{"formula": "YScO₃ (100) (Pnma)/KF (100) (Fm3̄m) interface", "xc": "r²SCAN+rVV10", "W_sep [J m-2]": 0.706, "shortest interatomic distance across the interface [angstrom]": 2.13, "dipole-induced potential shift at the interface [eV]": 2.61}
{"formula": "R3c LiTaO3(11-20) on Ia-3 Gd2O3(110)", "xc": "r²SCAN+rVV10 with HSE06 band edges", "remark": "4f levels left out", "VBO (LiTaO₃ relative to Gd₂O₃) [eV]": -0.738, "CBO (LiTaO₃ relative to Gd₂O₃) [eV]": -0.886}
{"formula": "Rb₂PtC₂ (101̄0) (P3̄m1)/Bi₂SiO₅ (110) (Cmc2₁) interface, fit 2", "xc": "r²SCAN+rVV10", "W_sep [J m-2]": 0.665, "shortest interatomic distance across the interface [angstrom]": 2.66, "dipole-induced potential shift at the interface [eV]": -1.93}
{"formula": "YSi (010) (Cmcm)/Th (111) (Fm3̄m) interface", "xc": "r²SCAN+rVV10", "W_sep [J m-2]": 1.61, "shortest interatomic distance across the interface [angstrom]": 3.21, "Φ(YSi) − Φ(Th) [eV]": -1.07}
{"formula": "TiAl₃ (101) (I4/mmm)/LiNbO₂ (0001) (P6₃/mmc) interface", "xc": "r²SCAN+rVV10", "remark": "this method failed a lab check: work of separation", "W_sep [J m-2]": 0.711}
{"formula": "ML WSe₂/Pd (111) interface", "xc": "r²SCAN+rVV10", "unrelaxed work of separation W_sep [J m-2]": 1.17, "monolayer–substrate separation [angstrom]": 2.44, "contact work function [eV]": 5.33, "vacuum-level shift ΔE_vac upon sheet adsorption [eV]": -0.746}
{"formula": "ZrSe₃/MoSe₂ heterobilayer", "xc": "r²SCAN+rVV10 with HSE06 band edges", "CBO (ZrSe₃ relative to MoSe₂) [eV]": -0.770}
{"formula": "LaRh₂ (100) (Fd3̄m)/Sr₂TiO₄ (001) (I4/mmm) interface", "xc": "r²SCAN+rVV10", "shortest interatomic distance across the interface [angstrom]": 2.07, "dipole-induced potential shift at the interface [eV]": 2.36}